Simulation summary

Q: What does rev-vdW-DF2 give for an ordered monolayer of the phosphonic acid C10H6F17O3P (R-PO(OH)2 → RPO3H* + H*, R = 1H,1H,2H,2H-perfluorodecyl, H* on a surface anion) on bare Cu2O(111) (2.15 molecules per nm², 2 per cell) (remark: this kind of calculation missed its lab check; such changes were mostly too negative; a non-stoichiometric surface may be more stable; a proton has passed between the heads, so the equation gives their average form; includes a rearrangement of the surface)?
A: The Φ_coated − Φ_uncoated (step in E_vac at zero band bending) is 0.20 eV.

Q: What does PBEsol ΔSCF on r²SCAN+rVV10 geometries give for an F atom (bonded to Ti, and to Ir of the surface; one of 2 alike) of intact adsorbed TiF4 on bare Ir(111) (coverage 0.98 per nm²) (remark: not checked against measurements)?
A: The F 1s binding energy shift relative to F bonded to Ti in gas-phase TiF4 (work function of the adsorbate-free surface added) is -3.70 eV.